* orthorhombic Hf₂N₃Sr (Immm, No. 71): DFT (PBEsol) D(E) averaged from about 0.4 eV below to about 0.4 eV above EF 0.251 states/eV per atom